Within SevenNet-0 (machine-learned potential), In2GaAlO6 (space group R3) is found to have a c44 of 57.49 GPa, a ν (Hill average) of 0.310, a longitudinal wave velocity of the polycrystalline aggregate of 6.238 km/s, a polycrystalline shear wave velocity of 3.272 km/s and a Debye characteristic temperature from elastic data of 489.0 K. Within DFT-PBE, MoRu2Al (space group #225) (in the NbRu2Al lattice) is found to have a c44 of 94.60 GPa, a ν (Hill average) of 0.346, a longitudinal wave velocity of the polycrystalline aggregate of 5.765 km/s, a polycrystalline shear wave velocity of 2.797 km/s and a Debye characteristic temperature from elastic data of 381.4 K. Within DFT-PBEsol, ordered Si0.5Sn0.5 (space group #186) is found to have a c44 of 30.58 GPa, a ν (Hill average) of 0.242, an estimated Vickers hardness (empirical correlation) of 5.801 GPa, a longitudinal wave velocity of the polycrystalline aggregate of 4.993 km/s, a polycrystalline shear wave velocity of 2.912 km/s and a Debye characteristic temperature from elastic data of 320.9 K. InGa3P4 (space group P-4m2) was studied in GFN1-xTB (tight binding), where its c44 equals 45.91 GPa, its ν (Hill average) equals 0.287, its estimated Vickers hardness (empirical correlation) equals 5.437 GPa, its longitudinal wave velocity of the polycrystalline aggregate equals 5.476 km/s, its polycrystalline shear wave velocity equals 2.995 km/s and its Debye characteristic temperature from elastic data equals 348.8 K. Within PET-MAD-S 1.6 (machine-learned potential), ordered GaP0.2As0.8 (space group #119) is found to have a c44 of 53.89 GPa, a ν (Hill average) of 0.235, an estimated Vickers hardness (empirical correlation) of 6.344 GPa, a longitudinal wave velocity of the polycrystalline aggregate of 4.895 km/s, a polycrystalline shear wave velocity of 2.881 km/s and a Debye characteristic temperature from elastic data of 337.8 K. Within DFT-PBE, W (space group Im-3m) is found to have a c44 of 143.1 GPa, a ν (Hill average) of 0.291, a longitudinal wave velocity of the polycrystalline aggregate of 5.151 km/s, a polycrystalline shear wave velocity of 2.795 km/s and a Debye characteristic temperature from elastic data of 367.5 K. Measurements on W (Im-3m) find a C44 of 152.7 GPa (single crystal, 293 K, ultrasonic), a Poisson's ratio of 0.28 (wire), a longitudinal speed of sound of 5.18 km/s (ultrasonic), a transverse speed of sound of 2.86 km/s (298 K) and a Debye temperature of 383 K (A2). TiNbCr2C2 (space group P4mm) was studied in SevenNet-0 (machine-learned potential), where its c44 equals 64.78 GPa. Al3P2As (space group #119) was studied in GFN1-xTB (tight binding), where its c44 equals 45.49 GPa. Within PET-OMat-S (machine-learned potential), NiAgCu2 (space group P-3m1) is found to have a c44 of 37.29 GPa, a ν (Hill average) of 0.347, a longitudinal wave velocity of the polycrystalline aggregate of 4.617 km/s, a polycrystalline shear wave velocity of 2.232 km/s and a Debye characteristic temperature from elastic data of 316.6 K. TiAs (space group Fm-3m) was studied in DFT (LDA), where its c44 equals 43.55 GPa, its ν (Hill average) equals 0.275, its longitudinal wave velocity of the polycrystalline aggregate equals 6.124 km/s, its polycrystalline shear wave velocity equals 3.412 km/s and its Debye characteristic temperature from elastic data equals 444.9 K. Within PET-OMAD-S+D3(BJ) (machine-learned potential), Cd2AsBr (space group #156) (remark: doubtful: the cell is unstable against strain in DFT) is found to have a c44 of 2.61 GPa, a ν (Hill average) of 0.400, a longitudinal wave velocity of the polycrystalline aggregate of 2.854 km/s, a polycrystalline shear wave velocity of 1.168 km/s and a Debye characteristic temperature from elastic data of 127.9 K. Within MACE-MPA-0 (machine-learned potential), CuS (copper(II) sulphide) (space group #131) is found to have a c44 of 1.08 GPa.